Simulation summary

We ran r2SCAN+rVV10 on the tetragonal polymorph of Hf0.5Zr0.5O2 (P42/nmc) (clamped to the polar phase's (001) plane at -2% biaxial strain, in its own lowest orientation, one quasi-random Hf16Zr16O64 cell) and found that its average effective coordination number of Hf is 6.5, its average first-shell bond length of Hf is 2.134 Å, its average effective coordination number of Zr is 6.6, its average first-shell bond length of Zr is 2.147 Å, its average effective coordination number of O is 3.3 and its average first-shell bond length of O is 2.141 Å.
We ran r2SCAN+rVV10 on HfO2 in space group Pca2₁ (No. 29) (clamped to the polar phase's (011) plane at -3% biaxial strain, in its own lowest orientation) and found that its average effective coordination number of Hf is 6.8, its average first-shell bond length of Hf is 2.111 Å, its average effective coordination number of O is 3.4 and its average first-shell bond length of O is 2.110 Å.